Calculated properties

Q: What does PET-OMat-S+D3(BJ) (machine-learned potential) give for a neutral Mo-on-W antisite ($\mathrm{Mo_{W}}$) in WMoS$_{2}$Se$_{2}$ (P-6m2, no. 187) (24-atom supercell, referenced to the pure elements)?
A: The E$_{form}$ is -0.4 eV.

Task: estimate the GGA-PBEsol result for the neutral Cu interstitial ($\mathrm{Cu_{i}}$) in low quartz (SiO$_{2}$) (27-site supercell, μ_O at the O-rich limit).
Answer: E$_{form}$ 4.5 eV

Task: estimate the GGA-PBEsol result for a neutral Co-on-Ni antisite ($\mathrm{Co_{Ni}}$) in CoNiCu (P3m1, no. 156) (27-atom supercell, referenced to the pure elements).
Answer: E$_{form}$ 0.0 eV

Q: What does PET-OMat-S (machine-learned potential) give for a neutral Ca vacancy ($\mathrm{V_{Ca}}$) in CaMgH$_{4}$ (P2$_{1}$/m, no. 11) (24-atom supercell, referenced to the pure elements)?
A: The E$_{form}$ is 3.2 eV.

Q: What does GGA-PBEsol give for a neutral C vacancy ($\mathrm{V_{C}}$) in Zr$_{2}$RuC (P6$_{3}$/mmc, no. 194) (32-atom supercell, referenced to the pure elements)?
A: The E$_{form}$ is 1.9 eV.

Q: What does PET-OMat-S (machine-learned potential) give for a neutral Ge-on-Te antisite (site 1 of 4) in SnGe4STe4 (Cm) (30-atom cell, from the pure elements)?
A: The E$_{form}$ is 1.4 eV.

Task: estimate the GGA-PBE result for a neutral La vacancy ($\mathrm{V_{La}}$) (15-fold site) in ordered LaGe$_{0.5}$Si$_{0.5}$ (Amm2, no. 38) (32-atom supercell, referenced to the pure elements).
Answer: E$_{form}$ 2.7 eV

Q: What does PET-OMat-S+D3(BJ) (machine-learned potential) give for a neutral Ga vacancy ($\mathrm{V_{Ga}}$) in CuAu-ordered Ga$_{0.5}$Al$_{0.5}$N (P-4m2, no. 115) (32-atom supercell, referenced to the pure elements)?
A: The E$_{form}$ is 7.8 eV.

Q: What does r²SCAN give for a neutral Mo-on-W antisite ($\mathrm{Mo_{W}}$) (site 2 of 3) in ordered W$_{0.75}$Mo$_{0.25}$Te$_{2}$ (Pmm2, no. 25) (24-atom supercell, referenced to the pure elements) (remark: doubtful: it includes the strain energy of another functional's geometry)?
A: The E$_{form}$ is -0.7 eV.

Task: estimate the PET-OMat-S (machine-learned potential) result for a neutral In vacancy (site 3 of 4) in In4Al3GaSe12 (R3) (40-atom cell, from the pure elements).
Answer: E$_{form}$ 3.2 eV

Q: What does r²SCAN give for a neutral Al vacancy ($\mathrm{V_{Al}}$) (next to 3 As and 1 P) in Al$_{3}$PAs$_{2}$ (Imm2, no. 44) (30-atom supercell, referenced to the pure elements)?
A: The E$_{form}$ is 4.8 eV.

Q: What does GGA-PBE give for a neutral As vacancy in zinc-blende GaAs (F-43m) (32-atom cell, Ga-rich) (remark: doubtful)?
A: The E$_{form}$ is 2.5 eV.